At the HSE06+D3(BJ) level, ZrHfS3Te (Cm) shows a DOS within ~0.4 eV of EF of 0.119 states/eV per atom.
At the optPBE-vdW level, T′-lanthanum cuprate shows a DOS within ~0.4 eV of EF of 0.244 states/eV per atom.
According to DFT-r2SCAN, In substituting for Ge (site 2 of 5) in SnGe5Se3Te3 (Cm) (10% In) has a unit-cell parameter a of 15.00 Å, a unit-cell parameter b of 4.109 Å, a c-axis lattice parameter of 12.03 Å, an average distance from the impurity site to the 3 nearest atoms of 2.862 Å and a relative variation of the volume per atom of 0.882 %.
At the v2-sregTM level, NiAs-type nickel polonide (10-10) (7.2 Å thin film) (remark: doubtful) shows a DOS within ~0.2 eV of EF of 0.712 states/eV per atom.
According to DFT-PBEsol, a neutral Al-on-P antisite (AlP) (next to 4 In) in AlIn3N2P2 (P3m1, #156) (32 atoms/cell) has a DOS within ~0.4 eV of EF of 0.068 states/eV per atom.
According to DFT (LDA), CuPt7 (Fm-3m, #225) has a DOS within ~0.4 eV of EF of 1.115 states/eV per atom.
At the DFT-r2SCAN level, Ba2N2F (C2/c) shows a unit-cell parameter a of 13.86 Å, a unit-cell parameter b of 4.194 Å, a c-axis lattice parameter of 7.013 Å, a calculated density of 5.405 g/cc, an average distance from each atom to its closest neighbor of 2.087 Å and a conventional unit-cell parameter β of 104.2 °.
According to PBEsol+DMFT, a Ge atom occupying a Sn lattice site (GeSn) in Ni3Sn-type SnMn3 (1 out of 6) has a maximum PM-phase persistent d-shell moment of 3.452 μ_B and an instantaneous d-shell moment (maximum over sites) of 3.621 μ_B.
At the DFT-r2SCAN level, MnFe2Co3 (Cmmm) shows a unit-cell parameter a of 2.857 Å, a unit-cell parameter b of 4.073 Å, a c-axis lattice parameter of 11.98 Å, a calculated density of 8.185 g/cc, an average distance from each atom to its closest neighbor of 2.443 Å and a shortest interatomic distance of 2.431 Å.
At the DFT-r2SCAN level, a neutral vanadium monovacancy (v_{V}) (site 1 of 7) in Pd3V13 (Amm2, #38) (32 atoms/cell) (remark: doubtful: a label or description may not fit the structure that was computed) shows a mean outward NN displacement Δr around the defect of -0.027 Å.
At the DFT-r2SCAN level, Mo4Ge3Si5 (P4mm, #99) shows a unit-cell parameter a of 3.246 Å and a c-axis lattice parameter of 15.92 Å.
According to DFT-PBEsol, Nb2Te3 (C2/m, #12) has a shortest interatomic distance of 2.748 Å.
At the DFT-PBEsol level, Cu5Hf3 (P4/mmm, #123) shows a DOS within ~0.4 eV of EF of 0.570 states/eV per atom.
According to DFT-r2SCAN, a neutral Y monovacancy (VY) (site 2 of 2) in Y6SiTe3S2 (C2/m, #12) (36 atoms/cell) has a DOS within ~0.4 eV of EF of 0.353 states/eV per atom.
According to DFT-PBEsol, Mn2FeGa (Fm-3m) has an E_form of -0.01 eV per atom.
According to DFT-r2SCAN, WTa2B2 (100) (P4/mbm, #127) (15.2 Å thin film) has a calculated VBM–CBM gap of 0.00 eV.
According to PET-MAD-S 1.6 (machine-learned potential), Pt3Ru4 (I4/mmm, #139) has an elastic tensor component C44 of 116.2 GPa, a νH of 0.297, a longitudinal wave speed cL in a polycrystal of 5.114 km/s, a transverse acoustic velocity vT in polycrystalline form of 2.749 km/s and a θD^el of 376.9 K.
At the r2SCAN+D3(BJ) level, a neutral V-on-Mo antisite (next to 8 Mo) in VMo6 (R-3m) (28-atom cell, Mo-rich) shows a formation energy of 0.16 eV.
According to AM05, a neutral Ta monovacancy (VTa) in MoW2Ta (Fm-3m, #225) (supercell size: 32 atoms, reference: pure elements) (remark: doubtful: it includes the strain energy of another functional's geometry) has a formation energy of 5.05 eV.
At the r2SCAN+D3(BJ) level, the neutral Sr self-interstitial (Sr_{i}) in AlRuSrO6 (P312, #149) (27 atoms/cell) shows a total spin magnetic moment of the cell of 5 μ_B and a highest spin moment of any atom of 1.010 μ_B.
At the r2SCAN-L level, Yb9Si14Ge (R3) shows a DOS within ~0.4 eV of EF of 0.363 states/eV per atom.
According to HSE12s, orthorhombic IrV (100) (5.8 Å thin film) has an E_vac − EF of 4.49 eV.
At the DFT-r2SCAN level, a neutral Mg-on-Ga antisite (MgGa) in GaPdMg (I4mm, #107) (supercell size: 27 atoms, reference: pure elements) shows a formation energy of 0.22 eV.
According to r2SCAN+rVV10, Sn3Ag2Se8 (110) (C2/m, #12) (13.0 Å thin film) has a valence band maximum below the vacuum level of 5.41 eV.